With DFT-LDA, we obtain for polar orthorhombic (Pca21) ZrO2 with Mg on 3.12% of the cation sites and Mo on 3.12% of the cation sites (stress-free, one quasi-random Zr30MgMoO64 cell) a mean static permittivity (at fixed strain) of 25.7, a static permittivity along the long axis a (at fixed strain) of 22.2, a static permittivity along b (at fixed strain) of 27.6 and a static permittivity along the polar axis c (at fixed strain) of 27.3.

With DFT (PBEsol), we obtain for monoclinic ZrO$_{2}$, space group P21/c, doped with iron (18.8% of cation sites) and containing 4.69% compensating oxygen vacancies (fully relaxed, single Zr$_{26}$Fe$_{6}$O$_{61}$ SQS) (remark: the gap is narrow, which makes responses unsure; an electronic state is unsure) a mean static permittivity (at fixed strain) of 21.4, a lowest principal static permittivity (at fixed strain) of 18.3, a middle principal static permittivity (at fixed strain) of 22.6 and a highest principal static permittivity (at fixed strain) of 23.4.

With r2SCAN meta-GGA, we obtain for the tetragonal (P42/nmc) phase of ZrO$_{2}$ doped with Sc on 6.25% of cation sites, with 1.56% of the O sites vacant for charge compensation (in-plane lattice fixed to the polar phase's (111) plane at -1% biaxial strain, most stable orientation of this phase, one Zr$_{30}$Sc$_{2}$O$_{63}$ special quasirandom structure) (remark: the same calculation in r2SCAN+rVV10 missed its lab check) a mean static permittivity (at fixed strain) of 56.1, a static permittivity normal to the film (at fixed strain, with its fourfold axis at about 55° to the film's normal) of 74.3, a lowest principal static permittivity (at fixed strain) of 19.3, a middle principal static permittivity (at fixed strain) of 49.1 and a highest principal static permittivity (at fixed strain) of 99.9.

With HSE06 hybrid DFT, we obtain for P42/nmc-phase ZrO$_{2}$ with 6.25% La and 6.25% Gd cation substitution, compensated by vacancies on 3.12% of the O sites (fully relaxed, single Zr$_{28}$La$_{2}$Gd$_{2}$O$_{62}$ SQS) (remark: the same calculation in r2SCAN+rVV10 missed its lab check) a mean static permittivity (at fixed strain) of 41.4, a lowest principal static permittivity (at fixed strain) of 24.5, a middle principal static permittivity (at fixed strain) of 39.0 and a highest principal static permittivity (at fixed strain) of 60.7.

Calculations on cation-codoped polar orthorhombic HfO$_{2}$ containing La (12.5% of cation sites) and Ta (12.5% of cation sites) (fully relaxed, single Hf$_{24}$La$_{4}$Ta$_{4}$O$_{64}$ SQS) with r²SCAN+rVV10 (remark: the polar phase is strongly distorted) yield a mean static permittivity (at fixed strain) of 31.5, a static permittivity along the long axis a (at fixed strain) of 21.2, a static permittivity along b (at fixed strain) of 31.5 and a static permittivity along the polar axis c (at fixed strain) of 41.9.

With DFT (PBEsol), we obtain for monoclinic (P21/c) HfO2 with Al on 12.5% of the cation sites and compensating vacancies on 3.12% of the O sites (stress-free, one quasi-random Hf28Al4O62 cell) a mean static permittivity (at fixed strain) of 18.1, a lowest principal static permittivity (at fixed strain) of 14.9, a middle principal static permittivity (at fixed strain) of 19.3 and a highest principal static permittivity (at fixed strain) of 20.0.

With r²SCAN+rVV10, we obtain for polar o-HfO$_{2}$ with 12.5% of the cations replaced by Sc and 3.12% of the O sites left vacant as compensation ((001)-oriented film at +2% biaxial strain, single Hf$_{28}$Sc$_{4}$O$_{62}$ special quasirandom structure) (remark: not checked against measurements) a mean static permittivity (at fixed strain) of 23.9, a static permittivity normal to the film (at fixed strain) of 26.3, a mean optical permittivity of 4.65, a static permittivity along the long axis a (at fixed strain) of 20.8, a static permittivity along b (at fixed strain) of 24.5 and a static permittivity along the polar axis c (at fixed strain) of 26.3.

Calculations on polar orthorhombic (Pca21) ZrO2 with Ce on 3.12% of the cation sites (stress-free, one quasi-random Zr31CeO64 cell) with HSE06 hybrid DFT yield a mean static permittivity (at fixed strain) of 25.4, a static permittivity along the long axis a (at fixed strain) of 21.4, a static permittivity along b (at fixed strain) of 27.3 and a static permittivity along the polar axis c (at fixed strain) of 27.5.

Calculations on P21/c HfO$_{2}$ with 3.12% of the cations replaced by Sc and 3.12% by Ta (fully relaxed, single Hf$_{30}$ScTaO$_{64}$ SQS) with DFT (PBEsol) yield a mean static permittivity (at fixed strain) of 18.5, a lowest principal static permittivity (at fixed strain) of 15.1, a middle principal static permittivity (at fixed strain) of 19.1 and a highest principal static permittivity (at fixed strain) of 21.2.

Calculations on monoclinic (P21/c) ZrO2 with Se on 1.56% of the anion sites (no external stress, supercell composition Zr$_{32}$O$_{63}$Se) with r2SCAN meta-GGA yield a mean static permittivity (at fixed strain) of 21.3, a lowest principal static permittivity (at fixed strain) of 17.3, a middle principal static permittivity (at fixed strain) of 22.2 and a highest principal static permittivity (at fixed strain) of 24.3.

Calculations on rutile TiO2 with 4 In for Ti and 4 Ta for Ti in 8 formula units (lowest arrangement found, stress-free, space group P-421m, the ideal rutile cell's axes a ≤ b, single domain at 0 K and fixed strain) with DFT (PBEsol) (remark: the same calculation in r2SCAN+rVV10 missed its lab check; undoped rutile TiO2 comes out much too soft) yield a mean static permittivity of 29.6, a static permittivity along a of 33.5, a static permittivity along b of 33.5 and a static permittivity along c of 21.9.

With r2SCAN meta-GGA, we obtain for the tetragonal (P42/nmc) phase of Hf$_{0.5}$Zr$_{0.5}$O$_{2}$ doped with Gd on 6.25% of cation sites, with 1.56% of the O sites vacant for charge compensation (in-plane lattice fixed to the polar phase's (001) plane at -3% biaxial strain, most stable orientation of this phase, one Hf$_{15}$Zr$_{15}$Gd$_{2}$O$_{63}$ special quasirandom structure) (remark: the same calculation in r2SCAN+rVV10 missed its lab check) a mean static permittivity (at fixed strain) of 39.8, a static permittivity normal to the film (at fixed strain, with its fourfold axis along the film's normal) of 20.3, a lowest principal static permittivity (at fixed strain) of 20.2, a middle principal static permittivity (at fixed strain) of 42.3 and a highest principal static permittivity (at fixed strain) of 56.8.

With DFT (PBEsol), we obtain for perovskite SrTiO3 with 3 Ba for Sr in 4 formula units (lowest arrangement found, (110) film at -2% biaxial strain, space group Pmm2, pseudocubic axes a ≤ b, single domain at 0 K and fixed strain) (remark: the same calculation in r2SCAN+rVV10 missed its lab check; for one orientation of the dopants; the cell is polar, so this may be a frozen ferroelectric's response; omits the quantum motion that keeps real SrTiO3 non-polar) a mean static permittivity of 93.3, a static permittivity normal to the film of 51.9, a static permittivity along a of 59.3, a static permittivity along b of 59.3 and a static permittivity along c of 161.

Calculations on P21/c ZrO$_{2}$ with 3.12% of the cations replaced by Lu and 3.12% by Ta (fully relaxed, single Zr$_{30}$LuTaO$_{64}$ SQS) with DFT (PBEsol) yield a mean static permittivity (at fixed strain) of 20.7, a lowest principal static permittivity (at fixed strain) of 16.9, a middle principal static permittivity (at fixed strain) of 21.6 and a highest principal static permittivity (at fixed strain) of 23.7.

With r²SCAN+rVV10, we obtain for monoclinic (P21/c) Hf0.5Zr0.5O2 with Ca on 3.12% of the cation sites, compensating vacancies on 1.56% of the O sites and uncompensated vacancies on 3.12% of the O sites (stress-free, one quasi-random Zr16Hf15CaO61 cell) (remark: not checked against measurements) a mean static permittivity (at fixed strain) of 19.4, a mean optical permittivity of 5.26, a lowest principal static permittivity (at fixed strain) of 15.8, a middle principal static permittivity (at fixed strain) of 19.8 and a highest principal static permittivity (at fixed strain) of 22.5.

Calculations on the tetragonal (P42/nmc) phase of ZrO$_{2}$ doped with Nd on 6.25% of cation sites, with 1.56% of the O sites vacant for charge compensation (fully relaxed, single Zr$_{30}$Nd$_{2}$O$_{63}$ SQS) with DFT-LDA (remark: the same calculation in r2SCAN+rVV10 missed its lab check; the cell is held, and may deform if free) yield a mean static permittivity (at fixed strain) of 37.2, a lowest principal static permittivity (at fixed strain) of 28.7, a middle principal static permittivity (at fixed strain) of 34.7 and a highest principal static permittivity (at fixed strain) of 48.3.